First-principles data

crystal  symmetry  system  functional  remark  result  experiment
Hf3Zr3GeBi2  P-6  1:1 superlattice  r2SCAN  -  ΔH_f -0.34 eV atom⁻¹  -
gallium selenide (GaSe)  -  two-dimensional crystal  PET-MAD-S 1.6 (machine-learned potential)  doubtful: it includes the strain energy of another functional's geometry  ΔH_f -0.67 eV atom⁻¹  -
Sc2NiPd  P4/mmm  1:1 superlattice  SevenNet-l3i5 (machine-learned potential)  -  bulk elastic modulus 103 GPa  -
SrPtSn2Ge  I4mm  -  PBEsol  -  mean atomic volume 23.7 Å^3/atom  -
Ti6HfAl  P-3m1  2:2 superlattice  AM05  doubtful: it includes the strain energy of another functional's geometry  ΔH_f -0.11 eV atom⁻¹  -
CaCuBi  F-43m  -  PBEsol  -  average DOS within approximately ±0.4 eV of the Fermi level 0.098 states/eV per atom; Voigt–Reuss–Hill shear modulus 34.16 GPa; E_VRH 84.85 GPa; elastic stiffness coefficient c11 107.3 GPa; elastic stiffness coefficient c12 28.49 GPa; elastic stiffness coefficient c44 31.05 GPa  -
LaYTa2O8  Cm  1:1 superlattice  SevenNet-l3i5 (machine-learned potential)  -  bulk elastic modulus 109 GPa  -
K4Sn2Ge2As2SbP  Pm  2:2 superlattice  PBEsol  -  ΔH_f -0.31 eV atom⁻¹  -
CaCoAuSiGe  P-4m2  2:2 superlattice  PBEsol  -  bulk elastic modulus 103 GPa  -
AlAg  P-6m2  1:1 superlattice  PBEsol  -  calculated bandgap 0.00 eV  -
Mo2FeCoIr4  Pmmm  1 + 1 superlattice  r2SCAN  -  mean atomic volume 13.5 Å^3/atom  -
AuAg  R-3m  -  MS2  -  ΔH_f -0.05 eV atom⁻¹  Ag0.5Au0.5 (alloy, Fm-3m): formation enthalpy -0.95 kcal/mol (solid solution)